DFT results

With MACE-MPA-0 (machine-learned potential), we obtain for Mg2In [Pmmn] (remark: without LO-TO splitting) an ω_max(Γ) of 235 cm⁻¹.

With GGA-PBEsol, we obtain for HfZrInAl [P4mm] an average volume per atom of 19.8 Å3/atom.

With GGA-PBEsol, we obtain for tetragonal Ga₂ZnGeN₄ [I-42m] ((001)-plane biaxial strain: +3%) a frequency of the lowest Γ-point optical mode (negative values denote imaginary frequencies) of 175.2 cm⁻¹, an average κ_L at 300 K of 64.58 W m⁻¹ K⁻¹, a lattice thermal conductivity perpendicular to the c axis at 300 K of 63.45 W m⁻¹ K⁻¹, a c-axis lattice thermal conductivity at 300 K of 66.86 W m⁻¹ K⁻¹ and a lattice thermal conductivity (κ_xx + κ_yy + κ_zz)/3 at 300 K with one isotope per element of 69.84 W m⁻¹ K⁻¹.

Calculations on tetragonal AlTa₂ [I4/mmm] with SOGGA yield an average DOS within approximately ±0.2 eV of the Fermi level of 0.945 states/eV per atom and an average Fermi velocity of 3.130 10⁵ m/s.

Calculations on trigonal AlB₃P₂As₂ [P3m1] with r²SCAN yield an E_form of -0.14 eV/atom.

Calculations on trigonal ordered SnS₁.₅Te₀.₅ [P-3m1] ((0001)-plane biaxial strain: +0.5%) with SevenNet-0+D3(BJ) (machine-learned potential) yield a frequency of the lowest Γ-point optical mode (negative values denote imaginary frequencies) of 47.46 cm⁻¹.

Calculations on Pt2Cu5Ni [I4/mmm] with r²SCAN yield a lattice parameter a of 5.183 Å, a unit cell dimension c of 7.366 Å, a density of 12.87 g/cm³, a ⟨d_NN⟩ of 2.591 Å, a distance from copper to the closest atom in its first coordination shell of 2.591 Å and a maximum first-shell bond length around copper of 2.598 Å.

With HSE, we obtain for hexagonal ordered ScTe₀.₅Se₀.₅ [P-6m2] (+1.5% uniaxial deformation along [0001]) a calculated energy band gap of 0.00 eV.

With SevenNet-l3i5 (machine-learned potential), we obtain for rhombohedral Cd₂RbBO₃BrCl [R3] a bulk modulus B of 20 GPa.

With r2SCAN+SOC, we obtain for rhombohedral PtHfS₂ [R-3m] an average DOS within approximately ±0.2 eV of the Fermi level of 0.611 states/eV per atom and an average Fermi velocity of 3.199 10⁵ m/s.

Calculations on Ba3Se2Te [P-3m1] with GGA-PBEsol yield an average volume per atom of 37.2 Å3/atom.

With PET-MAD-S 1.6 (machine-learned potential), we obtain for orthorhombic SnGaZn₂Cd₄La₂ [C222] (in the unit cell of La₂Au₄Zn₂GaSn) (remark: doubtful: it relaxed to a cell whose proportions differ from the given one's by over 8%; without LO-TO splitting) an ω_max(Γ) of 219 cm⁻¹.

Calculations on tetragonal AlGaBeTe₄ [I-4] ((001)-plane biaxial strain: +0.8%) with r²SCAN (remark: without LO-TO splitting) yield an ω_max(Γ) of 439 cm⁻¹.

Calculations on BaNiSnSb [Cmcm] with HSE yield an average DOS within approximately ±0.2 eV of the Fermi level of 0.330 states/eV per atom.

With LDA, we obtain for KAlS3 [Cmc21] (on the lattice of KTlS3) a calculated energy band gap of 0.50 eV.

With optB86b-vdW, we obtain for orthorhombic Si₂CGe [Pmm2] (-2.25% strain along [010], no Poisson relaxation) an average DOS within approximately ±0.2 eV of the Fermi level of 0.087 states/eV per atom, a strain-induced change in total energy of 5.066 meV atom⁻¹ and a stress along the uniaxial loading direction (positive for tension) of -4.816 GPa.

With LDA, we obtain for SiGeS4 [I41/a] an E_form of -0.54 eV/atom.

With r2SCAN+SOC, we obtain for chalcopyrite copper gallium telluride (+3% uniaxial deformation along [110]) an average volume per atom of 27.7 Å3/atom.

With r²SCAN, we obtain for Au2AgSb2Sn [P-4m2] a density of 9.816 g/cm³, a ⟨d_NN⟩ of 2.874 Å, a lattice parameter a of 4.625 Å, a unit cell dimension c of 6.833 Å and an average distance from the Sb site to its 10 nearest neighbors of 3.142 Å.

With r²SCAN, we obtain for monoclinic LiO₈ [Cm] (P = 1.5 GPa) a lattice parameter a of 7.872 Å, a unit cell dimension c of 4.900 Å, a density of 2.518 g/cm³, a ⟨d_NN⟩ of 1.313 Å, a distance from lithium to the closest atom in its first coordination shell of 2.020 Å and a ΔV/V_0 of -4.119 %.

With GW (G₀W₀@HSE06), we obtain for rhombohedral ordered In₀.₅Al₀.₅N [R3m] ((10-10)-plane biaxial strain: +1.6%) a calculated energy band gap of 2.04 eV. Experimentally, In0.5Al0.5N (alloy, wurtzite, P63mc) has an optical gap of 2.56 eV (film, sputtered on sapphire, degenerate n-type 10^20-10^21 cm-3, Burstein-Moss shifted).

With r²SCAN, we obtain for monoclinic SnCaBa₂Se₃S [Pm] (remark: doubtful) an electron band mass of 0.47 m0.

Calculations on rhombohedral AlGa₅InP₇ [R3m] with GGA-PBEsol yield a bulk modulus B of 82 GPa.

With GGA-PBEsol, we obtain for cubic Ni₃Mo [Pm-3n] a bulk modulus B of 251 GPa.

With rVV10, we obtain for In2AlGaO6 [Cm] a shear modulus (VRH average) of 40.46 GPa, a Hill Young's modulus E_H of 102.4 GPa, a highest zone-center phonon frequency of the computed cell of 747.2 cm⁻¹, a ΔE_mix vs. Cmc21 InAlO₃ and Cmc21 InGaO₃ of 2.583 meV atom⁻¹ and a VRH Poisson's ratio of 0.265.

With GGA-PBEsol, we obtain for monoclinic Pd₂Ra₃BaO₆ [C2] an average DOS within approximately ±0.4 eV of the Fermi level of 0.190 states/eV per atom and a highest zone-center phonon frequency of the computed cell of 581.0 cm⁻¹.

Calculations on tetragonal InPt₂Mg [I4/mmm] with r²SCAN yield an E_form of -0.75 eV/atom.

With RS-DDH, we obtain for CdZnTe2 [Pmm2] (-2% biaxial strain in the (001) plane) a calculated energy band gap of 1.70 eV.

Calculations on cubic Ni₇Mn [Fm-3m] ((001)-plane biaxial strain: -0.75%) with PBEsol+DMFT yield a largest local d moment surviving at long times in the paramagnet of 3.558 μB and a largest instantaneous d-shell moment m_inst of 3.712 μB.

Calculations on tetragonal ZnCdSi₂As₄ [I-4] ((100)-plane biaxial strain: -1%) with PET-MAD-S 1.6 (machine-learned potential) yield an average volume per atom of 22.5 Å3/atom.

With HSE, we obtain for cubic ordered PtSi₀.₅Ge₁.₅ [Pn-3m] an average volume per atom of 17.5 Å3/atom.

With WC, we obtain for cubic Ni₂Mo [Fd-3m] (in the unit cell of NbNi₂) an average DOS within approximately ±0.2 eV of the Fermi level of 1.464 states/eV per atom and a maximum site-projected spin moment of 0.000 μB.